Nb_Ga in GaInO₄Zn [R3m, no. 160] (ordered model, q = +2, n_def = 1×10²⁰ cm⁻³, without phonon-carrier scattering) was studied in PBEsol (partly with r²SCAN force constants) + T-matrix and Boltzmann transport (remark: the same calculation in r2SCAN missed its lab check on dopants that give free carriers; the defect's scattering is probably a little low; the real, disordered material conducts heat much less well), where its average inverse relaxation time for phonon-defect scattering at 3 THz equals 42 ns⁻¹.